Computed values

1. Pd₈NiPt [No. 65]: HSE06 density of states within about 0.4 eV of the Fermi energy 0.595 states/eV per atom, spin polarization near the Fermi level -58.49 %, largest local spin magnetic moment μ_spin 1.457 μB
2. V2Cu3Pd3 [C222]: PBEsol (remark: not the ground state) density of states within about 0.4 eV of the Fermi energy 0.904 states/eV per atom, spin polarization near the Fermi level 35.56 %, Hill shear modulus 78.58 GPa, aggregate Young's modulus Y (VRH) 208.0 GPa, maximum phonon frequency at Γ (simulation cell) 275.8 cm^-1, largest local spin magnetic moment μ_spin 0.808 μB
3. Nb₂Ni₄Al₃Ge₃ [No. 139]: LDA density of states within about 0.4 eV of the Fermi energy 0.382 states/eV per atom
4. Mn₂PtNi₉ [No. 164]: PBEsol+SOC density of states within about 0.4 eV of the Fermi energy 1.289 states/eV per atom, largest local spin magnetic moment μ_spin 3.337 μB, maximum absolute site-resolved orbital moment m_orb 0.113 μB
5. NbVMn₂ [No. 65]: MS2 density of states within about 0.4 eV of the Fermi energy 0.387 states/eV per atom
6. Y₄HfZrP₆ [No. 65]: vdW-DF2 density of states within about 0.4 eV of the Fermi energy 0.305 states/eV per atom, ΔE_mix vs. I4/mmm Y₂ZrP₃ and I4/mmm Y₂HfP₃ -0.307 meV per atom
7. Ta₃NbAu₆ [No. 38]: PBEsol density of states within about 0.4 eV of the Fermi energy 0.670 states/eV per atom, Hill shear modulus 63.72 GPa, aggregate Young's modulus Y (VRH) 172.8 GPa, maximum phonon frequency at Γ (simulation cell) 196.4 cm^-1, ΔE_mix vs. I4/mmm Nb₂Au₃ and I4/mmm Ta₂Au₃ -0.942 meV per atom, Voigt-Reuss-Hill Poisson ratio ν_VRH 0.356
8. AuZn [No. 51], same cell size and shape as AuAg: HSE12 density of states within about 0.4 eV of the Fermi energy 0.251 states/eV per atom, maximum phonon frequency at Γ (simulation cell) 125.3 cm^-1
9. PbTiS₂Se₂ [No. 156], same cell size and shape as SnTiS₂Se₂: r²SCAN-L density of states within about 0.4 eV of the Fermi energy 0.308 states/eV per atom
10. GaSb [Pa-3]: r²SCAN+SOC density of states within about 0.4 eV of the Fermi energy 0.139 states/eV per atom
11. PbGe₃Te₈ [No. 89]: HSE06 density of states within about 0.4 eV of the Fermi energy 0.148 states/eV per atom, maximum phonon frequency at Γ (simulation cell) 178.1 cm^-1
12. Ti₅NbC₃N₃ [No. 156]: AM05 density of states within about 0.4 eV of the Fermi energy 0.333 states/eV per atom